Computed values

Compound & Space group & Functional & Heat of formation [eV per atom] & lab value \\
\hline
Be2B2O5 & Ima2 & r²SCAN & -2.62 & - \\
AuYbSi & P63/mmc & r²SCAN & -0.78 & - \\
Ga6Fe6Sc & Immm & r²SCAN & -0.19 & - \\
RuBaP & P4/nmm & r²SCAN & -0.98 & - \\
CaSrCs2H6 & Fm-3m & r²SCAN & -0.50 & - \\
Eu4PdPt3 & Pm & r²SCAN & -0.95 & - \\
W2TiScB6 & I41md & r²SCAN & -0.76 & - \\
ScLiBr4 & P2/c & r2SCAN+rVV10 & -1.85 & - \\
Li6Si2O7 & P-421m & r2SCAN+rVV10 & -2.59 & - \\
Bi4Si3O12 & I-43m & PBE & -1.83 & - \\
RuFeSr2O6 & I4/mmm & r2SCAN+U & -2.28 & - \\
ReThNaH6 & F-43m & r²SCAN & -0.47 & - \\
B2 RhTi & Pm-3m & PBE & -0.72 & RhTi (phase not stated): formation enthalpy = -143 kJ/mol (calorimetry at 1400 K, high-temperature mixing calorimetry) \\
C15b Laves phase SnCu4Mg & - & PBE & -0.13 & - \\
Bi4Pt3Nd3 & I-43d & r²SCAN & -0.96 & - \\
NbTm3O7 & Amm2 & PBE & -3.34 & - \\
WO2I2 & C2/c & PBE & -1.25 & - \\
PdLa2H3O2 & C2/m & r²SCAN & -1.88 & - \\
PdNi3O4 & R-3m & r2SCAN+U & -0.96 & - \\
Li3KI4 & I-42m & r²SCAN & -1.42 & - \\
VFeSi & Pnma & r²SCAN & -0.42 & - \\
Th6GeSi2 & I4/mcm & r²SCAN & -0.58 & - \\
Na5CoO4 & Pmmn & PBE & -1.23 & - \\
KTcO3 & Pm-3m & r²SCAN & -1.80 & - \\